compound	system	theory	remark	result
InGaZnO4 quenched into the amorphous state at 3 K ps⁻¹	O atom (bonded to 1 In and 2 Ga; 2.98 Å from the defect) at an O vacancy holding one H (charge -1; as H on metal; the missing O was bonded to 2 In, 1 Ga and 1 Zn; nearest metals In at 1.3 Å, In at 2.1 Å, Ga at 2.3 Å, Zn at 2.7 Å and Ga at 3.4 Å)	LAK on r2SCAN geometries	such values missed their lab check; a learned potential made the glass; metals trap two of the electrons, and in HSE06 such forms are almost never as stable as charge +1	C_Q(¹⁷O) 3.55 MHz
α-cristobalite SiO2(101) with 4.9 single silanols per nm², then modified (added HCl: 0.6 per nm²)	recoil ejection of Cl from the surface, one trajectory with 6.793 eV imparted along the outward normal to Cl lying 1.59 Å below the uppermost atom and held to the surface by 1 Cl-Si bond, 1.63 nm² surface cell at 0 K	r2SCAN molecular dynamics	-	Cl height change z(101.79 fs) − z(0) 3.51 Å
clean Ru(0001)	dichlorobis(cyclopentadienyl)hafnium adsorbed on a full inhibitor layer of acetylacetone (enol) (bound by Hacac → C5H7O2* + ½ H2; 2.5 per nm²), less one molecule per cell,, 1.57 nm² surface unit cell	optB88-vdW//r2SCAN+rVV10	not checked against measurements	non-dissociative adsorption energy (negative if bound) -1.13 eV
hydroxylated (-111) surface of monoclinic HfO2 with 2.3 terminal and 2.3 bridging OH groups per nm²	adsorbed product of the step O-H* + Hf(MeCp)2Me(OMe) → O-Hf(MeCp)Me(OMe)* + MeCpH, at a coverage of 0.76/nm²	r2SCAN on r2SCAN+rVV10 geometries	the product may have lower forms	adsorbate-induced vacuum level shift relative to the adsorbate-free surface -0.46 eV
mono-Br-terminated Si(100)-(2×1) (one Br bonded to each dimer atom)	etch step (*Si)2SiBr2 + HBr(g) → (*Si)SiBr3 + *SiH (HBr breaking the Si-Si back bond; once the site has reacted with 1 HBr), surface unit cell of 1.18 nm²	HSE06-D3(BJ)//r2SCAN+rVV10	not checked against measurements; includes the strain of a crowded layer	adsorption energy of the reactant in the initial state, negative when bound -0.27 eV; energy change from the separated reactants to the product -0.25 eV
Mo(110)-(2×1)-O (0.5 ML, threefold hollow sites) after adsorption of 10.7 Cl atoms/nm²	removal of one surface atom as MoOCl4(g), surface unit cell of 1.12 nm²	RPBE//r2SCAN+rVV10	not checked against measurements; a rebuilt layer, which a real surface needn't reach; an upper bound	removal energy at the easiest site found, with any ligands taken from the surface 1.03 eV